Calculated properties

Task: estimate the HSE06-D3(BJ)//r²SCAN+rVV10 result for the etch step HBr(g) → Br (on 1 Zr) + H (on 1 O) (HBr splitting its H-Br bond, starting over Zr and O) on hydroxylated monoclinic ZrO2 (-111) surface with terminal OH, bridging OH and H2O at 2.3, 2.3 and 2.3 nm⁻² (1.33 nm² slab model).
Answer: calculated thin-slab energy gap before the reaction step, taking surface states into account 5.58 eV, highest occupied level of the slab relative to the vacuum level before reaction -7.37 eV, energy of the lowest unoccupied state of the initial slab, referenced to vacuum -1.79 eV, calculated transition-state bandgap of the thin slab with surface states 5.57 eV and calculated Eg of the thin slab with adsorbed products, surface states included 5.04 eV

Q: What does r²SCAN+rVV10 give for one He atom in amorphous Sc2O3 (at one cell's bottleneck, in a ring of 4 Sc and 4 O atoms, centred 1.51 Å from the nearest atom of the undisturbed glass, closest contact He to Sc 2.15 Å) (remark: a learned potential made the glass; bonds of the glass change; a lower path may be missing)?
A: The jump distance is 3.9 Å, the greatest start-to-end displacement of an atom of the glass matrix in the activated hop is 1.7 Å, the single-hop migration barrier from the shallower site (coarser settings) is 0.56 eV and the diffusion barrier of that individual hop from its more stable site, with coarser settings is 1.60 eV.

Q: What does optB86b-vdW give for an antiparallel bilayer of CdI2-type ZnI2 in AbC CbA stacking (stacking sequence read from the bottom up, capital letters denote anions) (remark: not checked against measurements; sensitive to the choice of valence shells)?
A: The total energy minus that of the AbC AcB-stacked structure is 74.41 meV per unit cell and the spacing of the atomic planes bounding the van der Waals gap is 4.153 Å.

Task: estimate the rev-vdW-DF2 result for the CH3/Al3Sc(111) adsorption system (Al/Sc-terminated, precovered with 10.3 Sc atoms nm⁻²) (lateral cell area: 1.16 nm²).
Answer: d_min(C–Sc), adsorbate C to surface Sc 2.46 Å and r(C–H) within the adsorbate 1.12 Å

Task: estimate the LAK on r²SCAN geometries result for an O atom (bonded to 1 In and 2 Ga at 1.86 to 2.10 Å) in amorphous indium gallium oxide with an atomic In:Ga ratio of 1:2 (quenched, defect-free, sample ID 7) (remark: such values missed their lab check; a learned potential made the glass).
Answer: ¹⁷O QCC (C_Q) 4.35 MHz

Q: What does hybrid DFT (HSE06) give for the (Va_Al + Hf_Al) complex in α-aluminum(III) oxide [#167] (charge +1, spin 3/2, about C1 symmetry, nucleus: O with 3 Al at 1.89 to 1.95 Å, 3.23 Å from the atom with the most spin) (remark: the ground state is unsure)?
A: The smallest-magnitude principal value of the ¹⁷O hyperfine tensor is 23.4 MHz, the principal component of A(¹⁷O) with the second-largest magnitude is 24.3 MHz, the ¹⁷O HFC principal value Aii (greatest in magnitude) is -98.8 MHz and the core spin-polarisation contribution to A_iso(¹⁷O) is 34.6 MHz.

Q: What does DD-PBE0 on HSE06 geometries give for Y on Hf's site in HfSiO4 [I41/amd] (charge 0, spin 1/2, about C1 symmetry, nucleus: Si with 4 O at 1.61 to 1.66 Å, 2.91 Å from the atom with the most spin) (remark: the defect's images may have set the spin's place; the isotropic part lacks core polarization)?
A: The isotropic hyperfine constant a(²⁹Si) is 12.8 MHz and the anisotropic HF interaction constant b for ²⁹Si (defined by A∥ = a + 2b) is -0.54 MHz.

Q: What does ωB97M-V/SMD//B3LYP-D4 give for the TS3 structure on the aqueous-phase pathway for Si–O scission of Si(OSiH3)(OH)2-OSiH3 (a molecular model of SiO2) by the HF2⁻ anion (6 further explicit waters, etchant at 1 mol/L, associative path; at this point: Si-O breaks)?
A: The Wiberg bond index of the Si–O bond to the leaving group is 0.22, the IAO net charge q(Si) of the central atom is 1.93 e and the IAO partial charge of the leaving oxygen atom is -0.87 e.

Q: What does G0W0@ωB97X-D3(BJ)//ωB97X-D3(BJ) give for gaseous Pt(CO)2(py) (name: dicarbonyl(pyridine)platinum) (remark: not checked against measurements)?
A: The binding energy of occupied level 1, counted from the highest, with levels of like energy grouped is 8.0 eV, the binding energy of occupied level 2, counted from the highest, with levels of like energy grouped is 8.5 eV, the binding energy of occupied level 3, counted from the highest, with levels of like energy grouped is 8.9 eV, the binding energy of occupied level 4, counted from the highest, with levels of like energy grouped is 9.5 eV, the binding energy of occupied level 5, counted from the highest, with levels of like energy grouped is 10.4 eV and the binding energy of occupied level 6, counted from the highest, with levels of like energy grouped is 11.4 eV.

Task: estimate the HSE06-D3(BJ)//r²SCAN+rVV10 result for the reaction O-SbCl2* + Sb(SiMe3)3 → O-SbCl(Sb(SiMe3)2)* + SiMe3Cl (ligand swap with a co-reactant; following O-H* + SbCl3 → O-SbCl2* + HCl; the grafted Sb is bonded to one O of the surface) on low-cristobalite SiO2(101) with 4.9 single silanol groups per square nanometre (lateral cell area of 1.63 nm²) (remark: not checked against measurements).
Answer: barrier height referenced to the adsorbed state 0.93 eV, TS energy vs. separated reactants -0.39 eV, reverse barrier from the adsorbed products 1.55 eV and Ea,overall incl. desorption (largest energy increase from any state to a later one) 0.93 eV

Task: estimate the hybrid DFT (HSE06) result for a Si atom (bonded to 1 O at 1.74 Å and 2 Si at 2.42 to 2.43 Å; 0.0 Å from the defect's centre; 0.1 Å into the Si from the interface) at a Si dangling bond (backed by two Si and one O) (charge -1; 0.1 Å into the Si from the interface) in a stack of (001)Si/HfO2 structure (remark: one small model of the interface).
Answer: ground-state IAO charge of Si 0.19 e

Q: What does optB88-vdW//rev-vdW-DF2 give for *SiF3I → *SiF2I + *F on Mo5Si3(110) (Si-terminated) (remark: the same calculation in rev-vdW-DF2 missed its lab check; the saddle is mainly another motion than the bond's breaking)?
A: The activation energy from the adsorbed reactant is 0.91 eV and the transition-state energy relative to the gas-phase reactant is 0.51 eV.

Task: estimate the PBEsol on HSE06 geometries result for Ga on In's site next to N on O's site in bixbyite In2O3 [Ia-3] (charge +3, spin 1, on the In site with 6 O at a mean 2.19 Å, about C1 symmetry, nucleus: Ga with 4 O at 1.89 to 1.97 Å and 1 N at 2.06 Å, part of the defect, 2.06 Å from the atom with the most spin) (remark: the ground state is unsure).
Answer: ⁶⁹Ga quadrupolar coupling constant CQ 47.4 MHz and Voronoi atomic spin population ρ 0.049 electrons

Task: estimate the rev-vdW-DF2 result for the band of the scissor of CH2 bonded to C and Zn (one mode per cell) at the reacting site after the step ZnEt2 → ZnEt* + Et* on Ru(0001) with 0.25 ML of O in hcp hollows, (2×2) (A_cell = 1.0 nm²) (remark: such values missed their lab check in r2SCAN+rVV10; the product may have lower forms).
Answer: harmonic frequency 1400 cm-1

Q: What does LAK on r²SCAN geometries give for an O atom (bonded to 3 Ga at 1.86 to 1.90 Å) (the 3rd highest in coupling of 3 such) in amorphous gallium zinc oxide with an atomic Ga:Zn ratio of 5:1 (quenched, defect-free, sample ID 7) (remark: such values missed their lab check; a learned potential made the glass)?
A: The ¹⁷O QCC (C_Q) is 5.19 MHz.

Task: estimate the DFT (r2SCAN) result for the (H_i + Ta_Hf) complex in ferroelectric orthorhombic hafnium(IV) oxide (charge 0, C1 symmetry, local vibrational mode: the 2nd highest of 3).
Answer: harmonic vibrational frequency 1291 cm-1 and harmonic LVM frequency ω after D-for-H substitution at the defect 946 cm-1

Q: What does r²SCAN on HSE06 geometries give for the (Va_O + Hf_La) complex in hexagonal lanthanum sesquioxide (charge -2, spin 3/2, on the O site with 4 La at a mean 2.39 Å, about C3v symmetry, nucleus: O with 5 La at 2.42 to 2.80 Å, 5.28 Å from the atom with the most spin, mean of 3 alike) (remark: the ground state is unsure)?
A: The ¹⁷O NQCC is 0.94 MHz and the Voronoi atomic spin population ρ is -0.005 electrons.

Task: estimate the DFT (r2SCAN) result for the (Mg_Si + Mg_Si) complex in 4H-carborundum (minimum-energy configuration at every charge state) (remark: the spin is unsure; not checked against measurements).
Answer: defect relaxation volume in charge state -1 at EF = E_VBM 15.0 Å3, V_rel (q = -1, EF = CBM) 14.6 Å3, dE_f/dε_∥ ((001) biaxial strain, tension positive, charge state -1, EF = E_VBM) -373 meV/%, dE_f/dε for uniaxial stress ∥ [100] (ε > 0 in tension, q = -1, EF = E_VBM, min. over orientations) -169 meV/% and maximum strain derivative of the defect formation energy over orientations, uniaxial tension along [100], charge state -1, Fermi level at the VBM -130 meV/%

Task: estimate the DFT (r2SCAN) result for Ga vacancy near the pseudomorphic Al0.5Ga0.5N/GaN(0001) interface (1.6-Å depth in GaN relative to interface 2, (000-1) (N-polar) GaN face adjoining Al0.5Ga0.5N, bonded to 4 N atoms) (remark: one site in one model; the defect moves or rebonds away from this site; a broken-symmetry spin state; the same calculation in HSE06 missed its lab check).
Answer: effective U for charge state +1 0.17 eV

Task: estimate the HSE06 on r²SCAN geometries result for an O atom (bonded to 2 Ga and 1 Zn; 2.95 Å from the defect) at an O vacancy holding two H (charge +2; as one H on metal and a hydroxyl; the missing O was bonded to 2 Ga and 1 Zn; nearest metals Zn at 1.7 Å, Ga at 1.8 Å, Ga at 3.1 Å, Ga at 3.3 Å and Ga at 3.3 Å) in amorphous gallium zinc oxide with an atomic Ga:Zn ratio of 2:1 (remark: such values missed their lab check; a learned potential made the glass; includes a lasting rearrangement of the glass).
Answer: ¹⁷O QCC (C_Q) 5.75 MHz

Q: What does optB88-vdW//rev-vdW-DF2 give for the reaction NO* → N* + O* on Al/Cu-terminated η2-CuAl(001) (axes b < c < a) (remark: the same calculation in rev-vdW-DF2 missed its lab check)?
A: The activation energy from the adsorbed reactant is 0.13 eV.

Q: What does DFT (r2SCAN) give for a freestanding 0.61-nm-thick (001)-oriented thin film of palladium monosilicide (PdSi) [#62] ([100] transport at 300 K, 8 atomic layers, two Si-terminated surfaces with an as-cut outer Si–Pd interlayer distance of 0.73 Å) (remark: not checked against measurements)?
A: The ballistic conductance per unit width G/W is 2.76 G₀/nm, the area-specific ballistic conductance G_bal/A is 0.349 ×10¹⁵ S/m², the Sharvin conductance per unit area relative to the bulk value is 0.577 and the conductivity normalised by its bulk value at the same constant τ is 0.227.

Task: estimate the HISS result for a Ga vacancy near the interface between SiO2 and GaN(1-100) (1.5 Å into the GaN from interface 2, site bonded to 4 N) (remark: one site in one model; not converged with the cell's size; the same calculation in HSE06 missed its lab check).
Answer: trap energy ET − EV for the -2/-3 transition, with respect to the GaN valence band 3.19 eV

Q: What does DFT (r2SCAN) give for cadmium monosulfide (CdS) [#216] (under uniaxial tension along [100], all other stress components relaxed) (remark: past the first instability in r2SCAN)?
A: The E_strain at tensile strain ε = 55% is 949.2 meV per atom and the E_strain at tensile strain ε = 57.5% is 1014.7 meV per atom.

Q: What does DFT (r2SCAN) give for an O atom (bonded to 2 In and 3 Zn; to 2 In and 2 Zn without the defect; 3.20 Å from the defect) at an O vacancy (charge +2; the missing O was bonded to 2 In and 2 Zn; nearest metals Zn at 2.3 Å, Zn at 2.4 Å, In at 2.4 Å, In at 2.7 Å and Zn at 2.9 Å) in amorphous indium zinc oxide with an atomic In:Zn ratio of 1:5 (remark: not checked against measurements; a learned potential made the glass; without the cell's charged background, about 0.2 eV higher per unit of positive charge; with the core hole its sign may differ)?
A: The initial-state O 1s binding energy relative to the average for oxygen in the defect-free film is 0.14 eV and the initial-state O 1s core-level binding energy shift relative to the same atom in the defect-free structure is 0.32 eV.

Q: What does r²SCAN+rVV10 give for the reaction Si-C + CH3OH → Si-OCH3 + H-C of one molecule with one Si-C bond in CH2-bridged OSG (SiCOH) with CH2 at 25% of the bridging sites (modeled as Si32C16O48H32) (product state for one representative 1.88 Å Si–C bond, attacked Si initially coordinated by 2 O and 2 C, leaving C by 2 H and 2 Si at 107°, 108° and 118° to that bond) (remark: the glass is a bond-switching model)?
A: The attacked-Si Bader charge is 3.14 e, the leaving C Bader charge is -0.81 e, the net Bader charge on the reacting molecule's O is -1.39 e and the QTAIM charge of the transferred H atom is 0.04 e.

Q: What does transition-state theory on RPBE//r²SCAN+rVV10 give for the reaction Cl* + H* → HCl (ligand's removal by adsorbed hydrogen; following HCl → Cl* + H*) on Al(111) clean surface (lateral cell area of 1.10 nm²) (remark: not checked against measurements)?
A: The log10 of k in 1/s for the activated step at a temperature of 100 °C is -1.0, the log10 of k in 1/s for the activated step at a temperature of 200 °C is 2.0, the log10 of k in 1/s for the activated step at a temperature of 300 °C is 4.0 and the log10 of k in 1/s for the activated step at a temperature of 400 °C is 5.4.

Task: estimate the DFT (r2SCAN) result for an O atom (bonded to 1 Ga and 2 Zn; 3.07 Å from the defect) at interstitial H (charge -1; as H on metal; nearest metals Ga at 1.6 Å, Zn at 2.9 Å, Zn at 3.1 Å, Ga at 3.2 Å and Zn at 3.4 Å) in amorphous Ga-Zn oxide (Ga:Zn = 1:2) (remark: not checked against measurements; a learned potential made the glass; usually not the lowest form at this charge; without the cell's charged background, about 0.2 eV higher per unit of positive charge; with the core hole its sign may differ).
Answer: initial-state O 1s binding energy relative to the average for oxygen in the defect-free film -0.18 eV and initial-state O 1s core-level binding energy shift relative to the same atom in the defect-free structure 0.02 eV

Task: estimate the PBEsol ΔSCF on r²SCAN+rVV10 geometries result for an F atom (bonded to Si; one of 4 alike) of intact adsorbed SiF4 on (0001) face of wurtzite-structure ZnO after hydroxylation, carrying 5.6 OH bridges per nm² (surface coverage 0.92 nm⁻²) (remark: not checked against measurements; the slab has an unscreened polarization field; a bond of the surface opens).
Answer: F 1s XPS chemical shift referenced to the F atom bonded to Si in the free SiF4 molecule -4.61 eV

Task: estimate the r²SCAN+rVV10 result for one Ta adatom on freestanding monolayer h-BN with a single V_B, in-plane lattice expanded by 4% biaxially (remark: this method missed its lab check).
Answer: adsorption energy at the most stable site, relative to the isolated atom (positive = bound) 12.15 eV, transition-state energy for penetration relative to the free atom -11.91 eV, energy change on moving one Ta atom from the bulk to its most stable site -3.84 eV, transition-state energy for passing through the sheet, relative to bulk Ta -3.60 eV, most favorable site energy, adatom on the perfect sheet as reference -11.02 eV and ΔETS for passing through the sheet (ref. adatom on pristine sheet) -10.79 eV

Q: What does PBEsol ΔSCF on HSE06 geometries give for an O atom (bonded to 3 Hf at 1.95 to 2.23 Å; 0.1 Å into the amorphous SiO2 from the SiO2/HfO2 interface nearest the channel's lower face) in a stack of HfO2/SiO2/Si0.5Ge0.5(001) (channel strained to Si) (remark: atoms' shifts narrowly missed their lab check; one small model of the interface; the alloy is an ordered stand-in; a final state kept from drawing electrons into an empty level)?
A: The ΔEB(O 1s) relative to the average inside the amorphous SiO2 on the upper channel face is -1.07 eV, the ΔE_init(O 1s) relative to the mean binding energy inside the a-SiO2 on the channel's upper face is 0.01 eV and the total minus initial-state O 1s core-level shift, both relative to the mean line inside the amorphous SiO2 on the channel's upper face is -1.08 eV.

Task: estimate the harmonic transition-state theory on optB88-vdW//rev-vdW-DF2 result for Rh(CH2CHCH2)(CO)2* dissociation to Rh(CH2CHCH)(CO)2* + H* at the (111) surface of rhodium (remark: the same calculation in rev-vdW-DF2 missed its lab check on barriers; a ligand is bound by another atom than usual).
Answer: log10(k_rev/s⁻¹) at 300 °C, per site at unit coverages 5.1